DFT results

When CdNiIO₆ in #163 is calculated with DFT-r2SCAN, the absolute value of the spin moment μS at the Ni site (SOC included) is 0.85 Bohr magnetons.

We ran r2SCAN+rVV10 on GaV₄Te₈ in #216 and found that its absolute value of the spin moment μS at the Te site (SOC included) is 0.13 Bohr magnetons and its net spin magnetic moment including spin–orbit interaction is 7.08 μB per formula unit.

We ran DFT-r2SCAN on Ba2AmTiO6 in Fm-3m and found that its absolute value of the spin moment μS at the Am site (SOC included) is 4.32 Bohr magnetons.

We ran r2SCAN+U on K₃Ag₂NpCl₉ in #164 and found that its absolute value of the spin moment μS at the Np site (SOC included) is 2.79 Bohr magnetons.

When In₃NpF₇ in #8 is calculated with r2SCAN+U, the absolute value of the spin moment μS at the Np site (SOC included) is 2.45 Bohr magnetons and the net spin magnetic moment including spin–orbit interaction is 2.87 μB per formula unit.

When RbRaUO₄ in #107 is calculated with r2SCAN+U, the absolute value of the spin moment μS at the U site (SOC included) is 0.81 Bohr magnetons.

When RaMnOsO6 in C2 is calculated with r2SCAN+U, the absolute value of the spin moment μS at the Mn site (SOC included) is 2.53 Bohr magnetons and the absolute value of the spin moment μS at the Os site (SOC included) is 0.76 Bohr magnetons.

We ran r2SCAN+U on Sr2NiTeO6 in Fm-3m and found that its absolute value of the spin moment μS at the Ni site (SOC included) is 1.70 Bohr magnetons.